DFT results

[LDA] BaMn2C2 in I4/mmm, (100) surface, 8.9 Å film (remark: doubtful: it includes the strain energy of another functional's geometry): surface energy σ = 2.14 J/m2
[PBEsol] BaCuAs in I41md, (110) surface, 9.4 Å film: surface energy σ = 0.64 J/m2
[AM05] trigonal Mo2ZrSiC4(11-20) surface in No. 156, 3.4 Å film (remark: doubtful: it includes the strain energy of another functional's geometry): surface energy σ = 2.06 J/m2
[PBEsol] VNi2Ga in P4/mmm, (110) surface, 3.7 Å film: surface energy σ = 2.04 J/m2
[HSE06] Lu2TiO5 in Cmcm, (001) surface, 5.1 Å film: surface energy σ = 1.51 J/m2
[HSE06] tetragonal Pt3RhNb4(110) surface in No. 123, 9.9 Å film (remark: doubtful: it includes the strain energy of another functional's geometry): surface energy σ = 2.66 J/m2
[HSE06] monoclinic Co2Ge3(010) surface in No. 15, 7.4 Å film (remark: doubtful: it includes the strain energy of another functional's geometry): surface energy σ = 1.20 J/m2
[PBEsol] monoclinic Cu2Ag3Co(100) surface in No. 12, 4.1 Å film: surface energy σ = 1.46 J/m2
[SevenNet-l3i5 (machine-learned potential)] rhombohedral Ag3Mg4Ge(11-20) surface in No. 166, 9.3 Å film: surface energy σ = 0.57 J/m2
[HSE06] orthorhombic Rh6VTi5(001) surface in No. 71, 12.1 Å film (remark: doubtful: it includes the strain energy of another functional's geometry): surface energy σ = 2.33 J/m2
[MEAM (force field)] orthorhombic Fe3Cr5(010) surface in No. 65, 5.9 Å film: surface energy σ = 2.29 J/m2
[HISS] Mg3Y2Co2 in Cmmm, (100) surface, 7.4 Å film (remark: doubtful: it includes the strain energy of another functional's geometry): surface energy σ = 1.21 J/m2
[r2SCAN] cubic AuMgSb(110) surface in No. 216, 13.7 Å film: surface energy σ = 0.68 J/m2
[HSE06] monoclinic Al4Cu2Co(100) surface in No. 12, 12.5 Å film (remark: doubtful: it includes the strain energy of another functional's geometry): surface energy σ = 1.04 J/m2
[r2SCAN+SOC] YIrGe in Pnma, (010) surface, 8.5 Å film: surface energy σ = 1.63 J/m2
[r2SCAN] tetragonal PbYb(101) surface in No. 123, 13.8 Å film: surface energy σ = 0.62 J/m2
[PBEsol] dittmarite-type KH2MnPO5(100) surface, 5.7 Å film (remark: not the ground state): surface energy σ = 0.41 J/m2
[r2SCAN+SOC] monoclinic Pd8PtAs2(110) surface in No. 12, 7.7 Å film (remark: doubtful: it includes the strain energy of another functional's geometry): surface energy σ = 1.41 J/m2
[PBEsol] trigonal In2AgNi2(0001) surface in No. 164, 10.4 Å film: surface energy σ = 1.16 J/m2
[AM05] orthorhombic SnSrO3(110) surface in No. 63, 12.2 Å film (remark: doubtful: it includes the strain energy of another functional's geometry): surface energy σ = 1.09 J/m2
[HSEsol] Zr3Fe in Cmcm, (100) surface, 8.1 Å film (remark: doubtful: it includes the strain energy of another functional's geometry): surface energy σ = 1.36 J/m2
[HSE06] orthorhombic MoV2Ge6(001) surface in No. 21, 13.2 Å film (remark: doubtful: it includes the strain energy of another functional's geometry): surface energy σ = 1.03 J/m2
[r2SCAN] orthorhombic KCO2H(100) surface in No. 63, 8.8 Å film: surface energy σ = 0.32 J/m2
[SG4] hexagonal NiAgS2(11-20) surface in No. 194, 8.3 Å film (remark: doubtful: it includes the strain energy of another functional's geometry): surface energy σ = 0.54 J/m2
[PET-OMat-S (machine-learned potential)] hexagonal Ni3Co4(0001) surface in No. 176, 5.9 Å film: surface energy σ = 2.08 J/m2
[PET-OMat-S (machine-learned potential)] trigonal Al6AgNiPt2(11-20) surface in No. 156, 4.2 Å film: surface energy σ = 1.22 J/m2
[r2SCAN] tetragonal Rh3Ti2(001) surface in No. 139, 22.4 Å film: surface energy σ = 1.72 J/m2
[r2SCAN+D4] tetragonal Al3Ag4(101) surface in No. 139, 8.5 Å film (remark: doubtful: it includes the strain energy of another functional's geometry): surface energy σ = 1.24 J/m2
[PBEsol] cubic AcOH(110) surface in No. 216, 10.3 Å film: surface energy σ = 0.75 J/m2
[HISS] trigonal GaYGe(11-20) surface in No. 156, 10.3 Å film (remark: doubtful: it includes the strain energy of another functional's geometry): surface energy σ = 0.97 J/m2
[HISS] CdZn3Se2Te2 in P3m1, (11-20) surface, 8.4 Å film (remark: doubtful: it includes the strain energy of another functional's geometry): surface energy σ = 0.19 J/m2
[optB86b-vdW] rhombohedral IrKS2(11-20) surface in No. 166, 9.3 Å film (remark: doubtful: it includes the strain energy of another functional's geometry): surface energy σ = 1.10 J/m2